Computed values

B$_{4}$BeW$_{4}$ in Cmcm by DFT-PBEsol => shear modulus 210 GPa, Young's modulus (Y) 520 GPa
Cs5F4 in P-3m1 by DFT-r2SCAN => enthalpy of formation -2.5 eV atom⁻¹
AsOsSe in P2$_{1}$/c by r²SCAN+rVV10 => enthalpy of formation -0.3 eV atom⁻¹
Pb$_{2}$RaSe$_{2}$Te in Cmcm by r²SCAN+rVV10 => enthalpy of formation -1.0 eV atom⁻¹
TiSnO4 in P2/c by DFT-r2SCAN => enthalpy of formation -2.6 eV atom⁻¹
FeBe2 in P63/mmc by DFT-r2SCAN => enthalpy of formation -0.2 eV atom⁻¹
LiMnO$_{10}$Sb$_{3}$ in P4$_{2}$nm by r²SCAN+U => bulk elastic modulus 183 GPa
Sr2PbO4 in Pbam by DFT-r2SCAN => magnetic moment per atom 0.0 μB/atom
GaMgN$_{4}$SbZn in Pc by r²SCAN+rVV10 => bulk elastic modulus 155 GPa
Li$_{3}$VO$_{4}$ (trilithium vanadate) in Pmn2$_{1}$, (110) surface by DFT-r2SCAN => surface energy 0.5 J/m^2
tetragonal germanium disulphide(110) surface in I$\bar{4}$2d by r²SCAN+rVV10 => surface energy 0.6 J/m^2
Ba$_{2}$F$_{18}$Na$_{3}$Th$_{3}$ in Im$\bar{3}$m by r²SCAN+rVV10 => theoretical density 5.93 g cm⁻³, formation energy with respect to competing phases 11 meV/atom, cohesive energy E$_{c}$ 5.69 eV atom⁻¹
B$_{16}$IrRu$_{7}$(110) surface in Pmm2 by DFT-r2SCAN => surface energy 2.3 J/m^2
Pd$_{3}$Pt$_{3}$SiSn$_{2}$ in P$\bar{6}$2m by DFT-r2SCAN => shear modulus 50 GPa, Young's modulus (Y) 136 GPa
CsS$_{14}$TaW$_{6}$ in P$\bar{6}$ by the study of doping limits (r²SCAN+rVV10, against HSE06's band edges) => p-type doping limit above the VBM 1.28 eV, n-type doping limit below the conduction band minimum 1.03 eV, lower of the two doping limits, each measured into the gap from its band edge 1.03 eV
O$_{5}$Sb$_{2}$Si(001) surface in P2$_{1}$ by DFT-r2SCAN => surface energy 0.0 J/m^2